Computed values

When the (110) tetragonal Ti2FeIr surface in P4/mmm, tetragonal (4.2 Å thin film) is calculated with PET-OMat-S (machine-learned potential), the surface energy γ is 2.05 J m⁻². We ran r2SCAN+SOC on the (001) rocksalt SrPo surface (6.8 Å thin film) and found that its surface energy γ is 0.29 J m⁻².